First-principles data

PBE predicts that ZrHf3O8 (space group P-1) (P-1 order with 46% unlike pairs) (remark: doubtful: it includes the strain energy of another functional's geometry) has an energy relative to the P1 order with 50% unlike pairs of -0.126 meV/atom.
GFN1-xTB (tight binding) predicts that Al2Ga3InP2As4 (space group P1) (P1 order with 36% unlike pairs) has an energy relative to the P1 order with 50% unlike pairs of 2.945 meV/atom.
PBE gives Zn3MgHg2Se6 (space group P1) (P1 order with 43% unlike pairs) an energy relative to the P1 order with 50% unlike pairs of -0.593 meV/atom.